Simulation summary

When an In atom (bonded to 5 O; 3.90 Å from the defect) at an O vacancy holding one H (charge +1; as H on metal; the missing O was bonded to 3 In and 2 Zn; nearest metals Zn at 1.9 Å, In at 2.1 Å, In at 2.5 Å, In at 2.7 Å and Zn at 2.7 Å) in amorphous indium zinc oxide with an atomic In:Zn ratio of 1:2 is calculated with HSE06 on r²SCAN geometries (remark: such values missed their lab check, which had only other elements; a learned potential made the glass), the C_Q(¹¹⁵In) is 155 MHz.

When Sc_{In} in cubic In2O3 (1 × 10²⁰ cm⁻³ defects in the +2 charge state on C2 indium sites, excluding phonon scattering by free carriers) is calculated with PBEsol (partly with r²SCAN force constants) + T-matrix and Boltzmann transport (remark: the same calculation in r2SCAN missed its lab check on dopants that give free carriers), the average phonon-defect relaxation rate 1/τ at 0.5 THz, mass mismatch only is 0.0062 ns⁻¹, the average phonon-defect relaxation rate 1/τ at 1 THz, mass mismatch only is 0.094 ns⁻¹, the average phonon-defect relaxation rate 1/τ at 1.5 THz, mass mismatch only is 0.46 ns⁻¹, the average phonon-defect relaxation rate 1/τ at 2 THz, mass mismatch only is 1.4 ns⁻¹, the average phonon-defect relaxation rate 1/τ at 3 THz, mass mismatch only is 7.1 ns⁻¹ and the average phonon-defect relaxation rate 1/τ at 4 THz, mass mismatch only is 26 ns⁻¹.

When a Zn atom (bonded to 4 O; 2.85 Å from the defect) at an O vacancy holding one H (charge +1; as H on metal; the missing O was bonded to 1 Ga and 2 Zn; nearest metals Zn at 2.0 Å, Ga at 2.1 Å, Zn at 2.3 Å, Ga at 2.9 Å and Ga at 3.2 Å) in amorphous Ga-Zn oxide (Ga:Zn = 1:1) is calculated with DFT (r2SCAN) (remark: not checked against measurements; a learned potential made the glass; without the cell's charged background, about 0.2 eV higher per unit of positive charge; with the core hole its sign may differ), the initial-state Zn 1s binding energy relative to the average for zinc in the defect-free film is 0.36 eV and the Zn 1s BE shift (initial state only, same atom, defective minus pristine) is -0.06 eV.

We ran DFT (r2SCAN) on As at the (530)[001] Σ17 symmetric tilt GB in bcc Mo (solute at the most compressed Mo site of the GB, 1 atom per 0.87 nm²) (remark: this method missed its lab check) and found that its ΔE_seg (bulk Mo substitutional reference, negative = exothermic segregation) is -0.85 eV.

When Rh substituting for Si at the vacancy-type Frank partial dislocation in Si [Fd-3m] (Burgers vector 1/3⟨111⟩, line along ⟨110⟩, fault plane (111), core structure: 5/7 ring, with every atom fourfold, one defect per 15.4 Å of line) is calculated with DFT (r2SCAN) (remark: not checked against measurements), the (+1/0) transition level above the bulk valence band maximum for the defect at the dislocation core is 0.19 eV, the Fermi level above the bulk VBM at which the defect in the bulk changes between charge states +1 and 0 is 0.43 eV and the Fermi level above the bulk VBM at which the defect in the bulk changes between charge states 0 and -1 is 0.72 eV.

When Hf0.5Zr0.5O2:Ba (Pca2₁, 3.12% cation-site substitution, 1.56% of O sites vacant for charge balance) (coherent with the (111) plane of the polar phase at +3% biaxial strain, in its own most stable orientation, one SQS supercell (Zr16Hf15BaO63)) is calculated with HSE06 on r²SCAN+rVV10 geometries (remark: not checked against measurements), the HOMO offset relative to the polar Pca2_1 film, with levels aligned at the anions is 0.00 eV and the conduction-band-minimum shift from the polar Pca21 film's value, anion-aligned is 0.00 eV.

We ran DFT (r2SCAN) on an O atom (bonded to 1 In and 2 Ga; 3.60 Å from the defect) at two interstitial H from a split H2 (charge 0; as one H on metal and a hydroxyl; the metals nearest to either H are Zn at 1.6 Å, Ga at 2.5 Å, Zn at 2.5 Å, Ga at 3.2 Å and In at 3.7 Å) in amorphous InGaZnO4 of low density (4.75 g/cm³) (remark: not checked against measurements; a learned potential made the glass; with the core hole its sign may differ) and found that its initial-state O 1s binding energy relative to the average for oxygen in the defect-free film is 0.48 eV and its O 1s BE shift (initial state only, same atom, defective minus pristine) is -0.08 eV.

When an ordered monolayer of the aminosilane C22H49NSi (O-H* + R-SiMe2(NMe2) → O-SiMe2R* + HNMe2, R = octadecyl) on hydroxylated wurtzite ZnO(0001), with 5.6 bridging OH per nm² is calculated with optB88-vdW on rev-vdW-DF2 geometries (remark: this kind of calculation missed its lab check; the polar slab has an unscreened field), the grafting density that minimizes the energy per molecule (candidates 2.22 and 2.77) is 2.77 molecules/nm².

We ran DFT (r2SCAN) on cleavage along the (110) plane of VAl3 [I4/mmm] (D0₂₂-type, 1.32 Å plane spacing at the cut, a pure-Al and a mixed V-Al fracture face) and found that its broken-bond density is 55.1 per nm² and its longitudinal elastic constant normal to the plane is 323 GPa.

We ran rev-vdW-DF2 on solid Pt(C8H8F6NO2)2 (C8H8F6NO2 has SMILES COCCN=C(C=C([O-])C(F)(F)F)C(F)(F)F) (molecular crystal, space group P-1, 2 formula units per primitive cell, hypothetical packing copied from the Pd analogue, an ordered model of a disordered crystal) (remark: this method missed its lab check on differences between like compounds) and found that its zero-point energy change on sublimation is -4.5 kJ/mol.

When gaseous InF3(NHMe2) (name: (dimethylamine)trifluoroindium) is calculated with G0W0@ωB97X-D3(BJ)//ωB97X-D3(BJ) (remark: not checked against measurements), the vertical ionization energy from occupied level 14 (counted from the HOMO, degenerate levels as one) is 25.2 eV, the vertical ionization energy from occupied level 15 (counted from the HOMO, degenerate levels as one) is 25.2 eV, the vertical ionization energy from occupied level 16 (counted from the HOMO, degenerate levels as one) is 30.5 eV and the vertical ionization energy from occupied level 17 (counted from the HOMO, degenerate levels as one) is 34.5 eV.

We ran harmonic transition-state theory on rev-vdW-DF2 on the reaction Ir(CH2CHCHCH2)(Cp)* → Ir(CH2CHCCH2)(Cp)* + H* on Ir(111) precovered with 5.6 CO per nm² (simulation cell of 1.61 nm² in the surface plane) (remark: this method missed its lab check on clean surfaces' barriers; the barrier may be too low, as DFT didn't follow the whole path; any barrier to entering the layer is left out; the saddle is mainly another motion than the bond's breaking; may be too fast, as any rise to the separated fragments isn't counted) and found that its log10 of the probability of reaction per impinging gas molecule at 300 °C, provided the layer does not block it is 0.0.

We ran HISS on Be on Ga's site next to a vacancy of N in wurtzite GaN [P63mc] (net spin 0 μB at charge +2 and 1 μB at charge +1) (remark: one charge is never the lowest (negative U)) and found that its generalised configuration coordinate offset ΔQ between the +2 and +1 charge states is 4.00 amu^½ Å and its maximum atomic displacement between charge states +2 and +1 is 0.26 angstrom.

We ran harmonic transition-state theory on r²SCAN+rVV10//rev-vdW-DF2 on CH3N(CH3)CH2CHN(CH3)CH3(a) → CH3N(CH3)CH2CH(a) + N(CH3)2(a), CoSi2(110), Co/Si termination (remark: the same calculation in rev-vdW-DF2 missed its lab check on barriers) and found that its log₁₀ of the forward rate constant k_f (s⁻¹) at 200 °C is 4.0, its log₁₀ of the forward rate constant k_f (s⁻¹) at 300 °C is 5.7, its log₁₀ of the forward rate constant k_f (s⁻¹) at 400 °C is 6.9 and its log10 of the backward rate constant in site⁻¹ s⁻¹ at 300 °C and unit coverages is -4.2.

We ran r²SCAN+rVV10 on H2O2 on amorphous Al2O3 with fluorine at 7.2 per nm² (intact molecule, surface coverage 0.90 nm^-2) (remark: one small patch, and a learned potential made the glass; the surface is metastable, as it has a lower form; a bond of the surface opens) and found that its shortest O-Al bond length between adsorbate and surface is 1.96 angstrom, its min. d(H···F), H-bond with the adsorbed molecule's O-H as the donor is 1.71 angstrom, its largest Δd(O-H) on adsorption is 0.025 angstrom and its maximum change in O–O bond length upon adsorption is -0.011 angstrom.

When a Ga atom (bonded to 5 O; 3.40 Å from the defect) at an O vacancy holding two H (charge 0; as two H on metals; the missing O was bonded to 3 Ga; nearest metals Ga at 1.9 Å, Ga at 2.1 Å, Ga at 2.6 Å, Ga at 3.0 Å and Ga at 3.4 Å) in amorphous gallium zinc oxide with an atomic Ga:Zn ratio of 5:1 is calculated with LAK on r²SCAN geometries (remark: such values missed their lab check; a learned potential made the glass), the ⁷¹Ga NMR quadrupolar coupling parameter C_Q is -11.4 MHz.

When a Si dangling bond (backed by three Si, a centre of the Pb family) with added S near the interface of structural model 3 of the Si(001)/SiO2 interface (0.9 angstroms inside the silicon from interface 1) is calculated with TASK (remark: one site in one model; shallow levels aren't counted; a lower structure may be missing; the passivant also bonds to other atoms; its rebonding leaves an atom further out short of a bond), the stable charge q for E_V ≤ E_F ≤ E_C of Si is 0.00 e.

We ran r²SCAN+rVV10 on a loss peak (mostly the O-H stretch of OH bonded to Hf; the higher in wavenumber of 2 such) in the infrared difference spectrum (after less before, reacting groups only, field normal to the surface, 20 cm-1 line width) of the step Hf-O-H* + InMe3 → Hf-O-InMe2* + CH4 (earlier: HfCl4 binds at O-H and loses Cl as HCl, then H2O replaces the grafted group's Cl with OH, releasing HCl (three times)) on (101)-oriented alpha-cristobalite SiO2 with 4.9 Q3 Si-OH surface sites per nm² (lateral cell size 1.6 nm²) (remark: such values missed their lab check in r2SCAN+rVV10; the product may have lower forms) and found that its wave number (harmonic) is 3928 1/cm.

We ran DFT (r2SCAN) on CdTe [F-43m] (fully relaxed (001)[110] shear deformation) and found that its shortest Cd–Te bond length at peak stress among bonds present in the unstrained crystal is 2.78 angstrom and its longest Cd-Te distance at maximum stress among pairs that are neighbours in the undeformed lattice is 3.09 angstrom.

When Ru migration by the vacancy mechanism in TiSi2 [Cmcm] (on Ti's site, paired with a vacancy of Ti, axes a < c < b, rich limits set by the pure elements or spontaneous vacancies, ignoring other compounds) is calculated with PBEsol on r²SCAN geometries (remark: the same calculation in r2SCAN missed its lab check; an upper bound; diffusion in real samples may be far faster), the activation energy of diffusion with equilibrium vacancies, Ti-rich is 7.30 eV and the activation energy of diffusion with equilibrium vacancies, Si-rich is 5.29 eV.

When a Zn atom (bonded to 4 O and 1 H; to 4 O without the defect; 1.93 Å from the defect) at an O vacancy holding one H (charge -1; as H on metal; the missing O was bonded to 1 In, 1 Ga and 1 Zn; nearest metals Ga at 1.8 Å, Zn at 1.9 Å, Zn at 2.5 Å, In at 2.7 Å and Ga at 3.6 Å) in amorphous InGaZnO_x (In/Ga/Zn molar ratio 2/1/2) is calculated with HSE06 on r²SCAN geometries (remark: such values missed their lab check; a learned potential made the glass; it may ionize in a larger cell; metals trap two of the electrons, and in HSE06 such forms are almost never as stable as charge +1), the C_Q (e²qQ/h) of ⁶⁷Zn is 17.3 MHz.

We ran DFT (r2SCAN) on Be_i at the 30° Ga-core Shockley partial in GaAs [F-43m] (Burgers vector 1/6⟨112⟩, line along ⟨110⟩, glide plane (111), core structure: glide set, with its core atoms paired along the line, one defect per 16.0 Å of line) (remark: not checked against measurements; includes the potential of a charged line, which depends on the cell) and found that its (+2/0) transition level above the bulk valence band maximum for the defect at the dislocation core is 0.58 eV.

We ran LAK on r²SCAN geometries on an In atom (bonded to 6 O; to 5 O without the defect; 2.83 Å from the defect) at interstitial H (charge -1; as a hydroxyl; nearest metals Ga at 2.5 Å, Ga at 2.6 Å, In at 2.6 Å, Ga at 2.8 Å and In at 2.8 Å) in amorphous indium gallium oxide with an atomic In:Ga ratio of 1:2 (remark: such values missed their lab check, which had only other elements; a learned potential made the glass; metals trap two of the electrons, and in HSE06 such forms are almost never as stable as charge +1; includes a lasting rearrangement of the glass) and found that its C_Q(¹¹⁵In) is 294 MHz.

When Ni_i at the 90° Ga-core Shockley partial in GaP [F-43m] (Burgers vector 1/6⟨112⟩, line along ⟨110⟩, glide plane (111), core structure: glide set, with the double-period reconstruction, one defect per 15.4 Å of line) is calculated with HSE06 on r²SCAN geometries (remark: the same calculation in r2SCAN missed its lab check in Si; includes the potential of a charged line, which depends on the cell), the segregation energy from the bulk (charge state 0) to the dislocation core (charge state +1), Fermi level at mid-gap, sign chosen so that positive means attraction is 0.89 eV and the segregation energy to the dislocation for charge state +1, sign chosen so that positive means attraction is 1.31 eV.